DFT results

Zn2Ge3O8 [P4332], (110) surface, ending in half a plane of Ge2O4 over 2 O, from the bulk band edges
functional: HSE
ionization energy: 9.20 eV

Ga1 In1 O4 Zn1 [P2/m, no. 10], Si_Ga-V_Zn pair, ordered arrangement of the alloy atoms
functional: HSE
remark: the host may rearrange around Si_Ga–v_Zn(+2); a lower state of Si_Ga–v_Zn(+2) may be missing
metastable transition level above valence band (+2/+1): 0.99 eV
metastable transition level below conduction band (+2/+1): 1.99 eV

Al1 N1, Y_Al center, optimal growth conditions for forming the defect
functional: r2SCAN with HSE06 band edges
formation energy with Fermi level at valence band top (charge +1): 1.65 eV
formation energy with Fermi level at valence band top (charge 0): 2.13 eV

Be1 S5 Zn4 [I-4m2, no. 119], neutral V_Be center, beryllium-rich environment
functional: r²SCAN
unrelaxed formation energy: 4.94 eV

GdVO4 [I41/a], (101) surface, ending in Gd over O, from the bulk band edges
functional: HSE
electron affinity: 2.29 eV

sodalite-type Mg4P6N12S, Si_N center, optimal growth conditions for forming the defect
functional: r2SCAN with HSE06 band edges
formation energy with Fermi level at valence band top (charge +2): 1.60 eV
formation energy with Fermi level at valence band top (charge +1): 2.85 eV
formation energy with Fermi level at valence band top (charge 0): 6.11 eV
formation energy with Fermi level at valence band top (charge -1): 10.18 eV

SrAl [P63/mmc]
functional: r2SCAN+rVV10
volume: 36.8 Å³/atom

Mn1 P1 S3 [C2/m, no. 12], (001) facet, top layer 3 S, then P
functional: r2SCAN+rVV10
outer atoms move out from slab middle (S): 0.01 Å